SrSiV₂O₈ in #147 was studied in DFT-PBEsol, where its volume equals 13.3 Å³/atom.

Within DFT-PBEsol, Mg₃Hf₃Zr in #176 is found to have a volume of 21.6 Å³/atom.

Within DFT-r2SCAN, wolframite-type GaTaO4 in P2/c is found to have a volume of 10.6 Å³/atom.

V₅Mo₂ in #12 was studied in DFT-PBEsol, where its volume equals 13.6 Å³/atom.